r²SCAN+rVV10 run on clean Si(111)-2×2 with adatoms, band of the Si-Si stretch of SiH3 bonded to Si (mixed with the motion of the slab's own bonds; one mode per cell) at the reacting site after the step SiH4(g) → SiH3* + H* (at an adatom and the nearest rest atom (bare Si and bare Si)), 1.5 nm² cell (remark: the product may have lower forms) finished: harm. freq. = 457 cm⁻¹, harmonic band position after H → D exchange = 446 cm⁻¹
r²SCAN+rVV10 run on amorphous SiO2 with 4.1 OH per nm², band of the O-H stretch of hydrogen-bonded OH bonded to Si (the 2nd highest in wavenumber of 3 such; one mode per cell) at the reacting site before the step O-H* + SiMe3Cl → O-SiMe3* + HCl, 1.5 nm² cell (remark: such values missed their lab check in r2SCAN+rVV10; one small patch, and a learned potential made the glass) finished: harm. freq. = 3609 cm⁻¹, harmonic band position after H → D exchange = 2627 cm⁻¹